DFT results

- LaNiIrAs2 (space group P4/nmm): r2SCAN number of electrons in occupied 5d states per La atom 2.2, occupied La 5d band center relative to the Fermi level -2.86 eV, number of electrons in occupied 4f states per La atom 0.2, occupied La 4f band center relative to the Fermi level -1.79 eV, number of electrons in occupied 3d states per Ni atom 8.9, occupied Ni 3d band center relative to the Fermi level -1.62 eV
- InTa4Se8 (space group F-43m): r2SCAN NN Ta–Se separation 2.53 Å, NN In–Se separation 2.56 Å
- Au$_2$GeSb (space group R$\bar{3}$m): r2SCAN E$_f$ 0.07 eV atom⁻¹
- PuSrLi$_2$Cl$_8$ (space group P2/m): HSE06 calculated E$_g$ 2.48 eV
- V$_5$Ge$_3$ (space group I4/mcm): r2SCAN number of electrons in occupied 3d states per V atom 4.0, occupied V 3d band center relative to the Fermi level -1.81 eV, number of electrons in occupied 4s states per Ge atom 1.3, occupied Ge 4s band center relative to the Fermi level -9.64 eV, number of electrons in occupied 4p states per Ge atom 3.1, occupied Ge 4p band center relative to the Fermi level -3.83 eV
- C$_6$H$_2$N$_3$Cl$_3$ (space group P2$_1$): r²SCAN+rVV10 conduction-band effective mass 5.90 m_e
- NbCoBa$_2$O$_6$ (space group I4/mmm): HSE06 calculated direct gap E$_g$^dir 2.62 eV
- MoTe$_4$Br (space group P$\bar{1}$): r²SCAN+rVV10 shifted to the HSE06 gap calculated optical absorption onset relative to E$_g$ 0.08 eV, photon energy hν at the 10 per micron onset of direct absorption 1.94 eV, coefficient of direct absorption for 589 nm light 17 per μm, ideal solar cell efficiency for a 0.5 μm thick absorber with direct absorption only 30.3 %